{"formula": "Mo(110) with a (2×1) overlayer of 0.5 ML O in threefold hollow sites", "case": "reaction Mo(CO)6 → Mo(CO)5* + CO*, 1.12 nm² supercell, gas pressure 10 Pa", "xc": "transition-state theory on rev-vdW-DF2//r2SCAN+rVV10", "remark": "this method missed its lab check on sticking probabilities; no saddle was found; the product can fall back, so it assumes a further step that takes 1 s", "log10 of the site-normalised net rate (s⁻¹) at 150 °C, parallel reactions not considered": -5.9, "log10 of the site-normalised net rate (s⁻¹) at 250 °C, parallel reactions not considered": -7.8, "log10 of the site-normalised net rate (s⁻¹) at 350 °C, parallel reactions not considered": -9.0, "log10 of the site-normalised net rate (s⁻¹) at 450 °C, parallel reactions not considered": -9.8}
{"formula": "4H-SiC", "case": "Zr substituting for Si, site 2a, first coordination shell 4 × C, average site–C distance 1.88 Å", "xc": "DFT-HSE06", "dNN(Zr–C) at q = 0 [Å]": 2.10, "off-center displacement of Zr (charge state 0) [Å]": 0.07}
{"formula": "step in which adsorbed CCHCHCHCCH2CH2CO and adsorbed O react to give adsorbed CCHCHCHCCHCH2CO and adsorbed OH on Rh(211)", "xc": "optB88-vdW//rev-vdW-DF2", "remark": "the same calculation in rev-vdW-DF2 missed its lab check", "reaction barrier referenced to the separately adsorbed reactants [eV]": 1.38}
{"formula": "dissociation of adsorbed SiH3N(CH3)2 into adsorbed N(CH3)2 and SiH3 on the Si-terminated C54 TiSi2(111) surface", "xc": "harmonic transition-state theory on rev-vdW-DF2", "remark": "this method missed its lab check on barriers; only an estimate, as no saddle converged", "log10 kf(200 °C) in s⁻¹": 8.8, "log10 kf(300 °C) in s⁻¹": 9.5, "log10 kf(400 °C) in s⁻¹": 9.9, "log10 of the site-normalized backward rate constant in s⁻¹ at unit coverages, 300 °C": 9.1, "log10 of the fraction of gas-phase collisions with the surface that lead to reaction at 300 °C": -0.3}
{"formula": "inward hopping of H atoms at the NiSi(010) surface with Ni/Si termination", "case": "axes b < a < c, 1.7 H atoms/nm², from its most stable site up to 2.15 Å deep to that 2.15 to 4.3 Å deep, no tunneling", "xc": "BEEF-vdW + harmonic transition-state theory on rescaled rev-vdW-DF2 geometries and vibrations", "remark": "not checked against measurements", "log10 k (k in s⁻¹) at 200 °C": 9.7, "log10 k (k in s⁻¹) at 300 °C": 10.4, "log10 k (k in s⁻¹) at 400 °C": 10.9}
{"formula": "orthorhombic Lu2Ni2In", "sg": "Cmmm, orthorhombic", "case": "r2SCAN cell and atomic positions, with b > a > c", "xc": "LAK", "(ρ₀λ)_a, constant mean free path [×10⁻¹⁶ Ω m²]": 9.56, "ρλ along the b axis at constant λ [×10⁻¹⁶ Ω m²]": 29.4, "ρ₀λ product along c (constant mean free path approximation) [×10⁻¹⁶ Ω m²]": 11.2, "constant-mean-free-path ρλ (harmonic mean over the three principal axes) [×10⁻¹⁶ Ω m²]": 13.1}
{"formula": "monoclinic HfO2, space group P21/c, with Al on 12.5% and Ta on 12.5% of cation sites", "case": "relaxed lattice parameters and positions (zero stress), one Hf24Al4Ta4O64 SQS, no configurational averaging", "xc": "HSE06 on r2SCAN+rVV10 geometries", "remark": "not checked against measurements", "theoretical VBM–CBM gap (counting any defect levels) [eV]": 5.01}
{"formula": "gaseous NbO(OH)3⁻", "case": "doublet, anion of: trihydroxooxoniobium", "xc": "ωB97X-D3(BJ)", "zero point energy (ZPE) [eV]": 1.143, "lowest normal-mode frequency (harmonic) [1/cm]": 112, "highest vibrational frequency in the harmonic approximation [1/cm]": 3925}
{"formula": "amorphous InGaZnO4 cooled from the melt at 270 K/ps", "case": "Zn atom (bonded to 4 O; 3.42 Å from the defect) at an O vacancy holding one H (charge -1; as H on metal; the missing O was bonded to 1 In, 1 Ga and 2 Zn; nearest metals Ga at 1.9 Å, Zn at 2.1 Å, In at 2.3 Å, Ga at 2.4 Å and Zn at 2.5 Å)", "xc": "DFT-r2SCAN", "remark": "such values missed their lab check; a learned potential made the glass; metals trap two of the electrons, and in HSE06 such forms are almost never as stable as charge +1", "⁶⁷Zn quadrupole coupling constant (C_Q) [MHz]": 38.8, "EFG tensor asymmetry": 0.56}
{"formula": "Rh_6 cluster on the clean NiAl(110) surface", "case": "most favorable adsorption geometry found, cluster unreacted with the surface", "xc": "r2SCAN+rVV10", "remark": "this method missed its lab check; a larger cell may hold a lower, longer shape", "average adatom–adatom binding energy per atom of the cluster, isolated-adatom reference (positive = attractive) [eV]": 0.48, "reaction energy for cluster(N) → cluster(N−1) + isolated adatom, all adsorbed [eV]": 0.82, "excess energy per atom relative to the bulk metal [eV]": 0.71, "cohesive energy per atom of the adsorbed cluster, including its bonding to the surface, vs. free atoms (positive = bound) [eV]": 5.08, "energy to split into supported clusters of 4 and 2 atoms [eV]": 1.17, "energy to split into supported clusters of 3 and 3 atoms [eV]": 0.98}
{"formula": "gaseous Sn(O)Me", "case": "name: methyloxotin", "xc": "ωB97M-V without VV10//ωB97X-D3(BJ)", "permanent electric dipole moment [D]": 3.20}
{"formula": "substrate-free 1L-GaTe with one adsorbed O atom", "xc": "DFT-HSE06", "remark": "the same atoms are lower as another defect; not checked against measurements", "binding energy of the free neutral atom to the sheet (positive if bound) [eV]": 3.26}
{"formula": "hexagonal CaGaGe", "sg": "P6_3/mmc, hexagonal", "case": "after r2SCAN structural relaxation", "xc": "r2SCAN + Boltzmann transport with a constant relaxation time", "remark": "this method missed its lab check on Hall coefficients for a constant mean free path; the mean Hall coefficient's sign depends on the scattering that is assumed; so anisotropic that a polycrystal's value can lie far from the mean", "normal Hall coefficient at 295 K (low field along a, negative for n-type conduction) [×10⁻¹⁰ m³/C]": 0.684, "initial slope dρ_H/dB of the ordinary Hall resistivity at 295 K for B ∥ c (negative if electron-like) [×10⁻¹⁰ m³/C]": 19.5, "direction-averaged ordinary low-field Hall coefficient RH at 295 K (negative for electrons) [×10⁻¹⁰ m³/C]": 6.95}
{"formula": "α-quartz SiO2", "sg": "P3221", "case": "Hf on Si's site next to a vacancy of O, net spin 1 μB at charge +1 and 0 μB at charge 0", "xc": "HISS", "remark": "one charge is never the lowest (negative U)", "generalized coordinate change ΔQ, charge states +1/0 [amu^½ Å]": 2.74, "maximum displacement of any atom between the q = +1 and q = 0 geometries [Å]": 0.32}
{"formula": "the gas-phase dissociative ionization e⁻ + AlCl3(py) → AlCl2(py) + Cl⁺ + 2 e⁻", "case": "py: pyridine", "xc": "r2SCAN-D4//ωB97X-D3(BJ)", "remark": "not checked against measurements", "thermochemical threshold at 0 K [eV]": 18.24}
{"formula": "Si-Si oxidation in the SiH2(OH)-SiH2OH silicon cluster model by H2O2(aq)", "case": "3 more waters included explicitly, 1 mol dm⁻³ etchant, oxidation proceeds stepwise", "xc": "LC-ωPBE-D3(BJ)/SMD//B3LYP-D4", "remark": "this method missed its lab check", "G(reactant complex) − G(separated reactants) at 25 °C [kJ/mol]": 19.2, "Gibbs free energy at 25 °C of adduct intermediate Int1 referenced to the infinitely separated reactants [kJ/mol]": 83.3, "relative Gibbs energy of the adduct INT2 (25 °C, separated reactants as zero) [kJ/mol]": 36.9, "Gibbs energy of the third transition state relative to the separated reactants (2 Si-O bonds form, Si-Si breaks, O-O breaks and 2 H transfers, 25 °C) [kJ/mol]": 110.7, "Gibbs free energy of the product complex relative to the separated reactants at 25 °C [kJ/mol]": -548.1}
{"formula": "Pb2ZrTiO6", "sg": "R3m", "case": "interstitial W, with the pure elements as reservoirs", "xc": "r2SCAN with HSE06 band edges", "remark": "a lower state may be missing; an unsure finite-size correction; not checked against measurements", "formation energy (EF = Eg/2) [eV]": 1.63, "thermodynamically stable charge state at EF = E_VBM + Eg/2 [e]": 6}
{"formula": "C2H4 on a hydroxylated hexagonal La2O3(0001) slab with 10.0 surface OH per nm²", "case": "0.83 intact molecules per nm²", "xc": "HSE06-D3//r2SCAN+rVV10", "remark": "not checked against measurements; one of several forms of this termination; the surface is metastable, as it has a lower form", "adsorbate binding energy Eb (more negative = stronger binding) [eV]": -0.40}
{"formula": "isolated C⁰–Cs⁰ atom pair", "case": "unrestricted formalism, lowest electronic state obtained", "xc": "scalar-relativistic r2SCAN", "⟨S²⟩ at 0.45 Å": 0.76, "⟨S²⟩ at 0.5 Å": 0.76, "⟨S²⟩ at 0.6 Å": 0.76, "⟨S²⟩ at 0.7 Å": 0.75, "⟨S²⟩ at 0.8 Å": 0.75, "⟨S²⟩ at 0.9 Å": 0.75}
{"formula": "intermediate 1 in the scission of the Zr-O bond of ZrO2 (cluster model Zr(OH)3-OZr(OH)3) by the HF2⁻ anion in an aqueous medium", "case": "3 further explicit waters, etchant at 1 mol/L, a path on which the metal first binds the new group; at this point: with the bond whole and a new group other than water on the metal", "xc": "ωB97M-V/SMD//B3LYP-D4", "Zr-O Wiberg bond order (bond to the leaving group)": 0.79, "q_IAO(central Zr) [e]": 1.72, "IAO partial charge of the leaving oxygen atom [e]": -0.85, "Wiberg bond index of the newly formed Zr–F bond": 0.59}
{"formula": "cyclo[CH(SiCl3)CHCHCHCH] on the Ni termination of δ-Ni2Si(100) (cell axes b < a < c)", "xc": "optB88-vdW//rev-vdW-DF2", "remark": "the same calculation in rev-vdW-DF2 missed its lab check on binding energies", "ΔG_ads (harmonic approximation, 200 °C, 10 Pa) [eV]": -0.70, "ΔG_ads (harmonic approximation, 300 °C, 10 Pa) [eV]": -0.40, "ΔG_ads (harmonic approximation, 400 °C, 10 Pa) [eV]": -0.11}
{"formula": "GaAl7N8", "sg": "Cm", "case": "Zr on Al's site, an ordered alloy, on the 4b site with 4 N neighbours at a mean 1.89 Å", "xc": "DFT-HSE06", "remark": "a lower state may be missing; a further charge may be stable; this method missed its lab check", "most positive thermodynamically stable charge state [e]": 1}
{"formula": "LuOF → LuO + F (gas phase)", "xc": "ωB97M-V//ωB97X-D3(BJ)", "remark": "not checked against measurements", "D_0 [eV]": 5.79}
{"formula": "hcp Co", "case": "diffusion of the Ge_Co-V_Co complex, path: the lowest for long-range travel", "xc": "DFT-PBEsol", "remark": "a rival form or path lies close; the same calculation in RPBE missed its lab check", "lowest principal component of the activation elastic dipole tensor, transition state minus the orientation average of the ground state (positive if the crystal expands) [eV]": -2.3, "middle principal value of the elastic dipole difference between the transition state and the orientational average of the ground state, positive for expansion [eV]": 2.5, "highest principal value of the activation elastic dipole tensor (saddle point minus orientation-averaged ground state, positive for expansion) [eV]": 6.9}
{"formula": "a shorted capacitor of polar (Pca21) Hf0.5Zr0.5O2 (001) between O-ended IrO2(100) electrodes", "case": "8 cation planes thick, ordered alloy, rutile IrO2 strained to fit the film, abrupt single-domain model, polarization counted from cubic fluorite, polarized from bottom to top, with one O moved from the film's outermost layer into the electrode at the top interface, one per 79 Å², neutral cell, planes counted from the interface that the polarization points away from", "xc": "r2SCAN+rVV10", "remark": "not checked against measurements; an electrode reconstructed; the film became distorted at an interface", "Fermi-level-referenced band shift from the defect at cation plane 1 [eV]": 0.00, "Fermi-level-referenced band shift from the defect at cation plane 2 [eV]": 0.01, "Fermi-level-referenced band shift from the defect at cation plane 3 [eV]": 0.03, "Fermi-level-referenced band shift from the defect at cation plane 4 [eV]": 0.03, "Fermi-level-referenced band shift from the defect at cation plane 5 [eV]": 0.03, "Fermi-level-referenced band shift from the defect at cation plane 6 [eV]": 0.02}
{"formula": "amorphous indium gallium zinc oxide with an atomic ratio of In:Ga:Zn = 4:2:3", "case": "O atom (bonded to 4 In; 3.86 Å from the defect) at an O vacancy (charge +2; the missing O was bonded to 1 In, 1 Ga and 2 Zn; nearest metals Zn at 2.1 Å, In at 2.5 Å, Ga at 2.6 Å, Zn at 2.7 Å and Zn at 3.5 Å)", "xc": "LAK on r2SCAN geometries", "remark": "such values missed their lab check; a learned potential made the glass; includes a lasting rearrangement of the glass", "oxygen-17 quadrupolar coupling C_Q [MHz]": 1.96}
{"formula": "Cl/RhAl(110) adlayer system with atomic Cl on the mixed Al/Rh termination", "case": "cell cross-section 1.01 nm^2", "xc": "r2SCAN+rVV10//rev-vdW-DF2", "remark": "not checked against measurements; at best metastable in rev-vdW-DF2", "mean energy of formation per adsorbate from Cl2(g) at 10.9 per nm² [eV]": -1.68}
{"formula": "aqueous-phase reaction Ge(SiH3)2(OH)-GeH3 + F⁻ (Ge–Ge cleavage, SiGe cluster model)", "case": "3 extra explicit H2O, [etchant] = 1 M, direct route, no adduct", "xc": "ωB97M-V/SMD//B3LYP-D4", "remark": "this method missed its lab check; ωB97M-V's barriers for Ge and SiGe are far above those from measured etch rates", "overall free-energy barrier ΔG‡ (25 °C, largest climb from the reactants or any earlier minimum) [kJ/mol]": 131.3, "log10 of the Eyring rate constant per bond (s⁻¹) at 25 °C and 1 M etchant": -10.2, "base-10 logarithm of the second-order rate constant per bond in L/(mol·s) from the Eyring equation at 25 °C and infinite dilution": -10.2}
{"formula": "trigonal LiNbO3", "case": "Na substituting for Nb, Δμi = 0 for all elements, relative to the elemental phases", "xc": "rev-vdW-DF2 with HSE06 band edges", "remark": "not checked against measurements", "formation energy (EF = Eg/2) [eV]": 8.19, "thermodynamically stable charge state at EF = E_VBM + Eg/2 [e]": -4}
{"formula": "CHC(CH)O* → CHC(C)O* + H* on Ru(10-15)", "xc": "harmonic transition-state theory on RPBE//rev-vdW-DF2", "log10 kf(200 °C) in s⁻¹": 8.8, "log10 kf(300 °C) in s⁻¹": 9.5, "log10 kf(400 °C) in s⁻¹": 10.1, "log10 of the site-normalized backward rate constant in s⁻¹ at unit coverages, 300 °C": 6.4}
{"formula": "reaction [AuCl(H2O)3]²⁺ ⇌ [AuCl(OH)(H2O)2]⁺ + H⁺ in aqueous solution", "xc": "ωB97M-V/SMD//B3LYP-D4 with no outer waters and a literature proton hydration energy", "remark": "this method missed its lab check; the method's mean absolute error on like measurements is 4.1 log units", "acidity constant pK_a at 25 °C": -16.1, "ΔG°_rxn(25 °C) [kJ/mol]": -91.9}
{"formula": "amorphous indium gallium zinc oxide with an atomic ratio of In:Ga:Zn = 1:2:1", "case": "H atom (neighbours Ga at 1.64 Å (which has 3 O), Ga at 1.83 Å (4 O); nearest O at 2.60 and 2.64 Å) at an O vacancy holding one H (charge 0; as H on metal; the missing O was bonded to 1 In and 2 Ga; nearest metals Ga at 1.9 Å, Ga at 1.9 Å, Zn at 3.0 Å, Ga at 3.1 Å and Ga at 3.2 Å)", "xc": "HSE06 on r2SCAN geometries", "remark": "not checked against measurements; a learned potential made the glass; this form is never the stable one in HSE06", "¹H Fermi contact hyperfine coupling [MHz]": 5.9, "¹H hyperfine coupling tensor principal component (smallest in magnitude) [MHz]": 5.1, "¹H HFCC (intermediate-magnitude principal component) [MHz]": 5.4, "largest-magnitude principal value of the ¹H hyperfine tensor [MHz]": 7.1}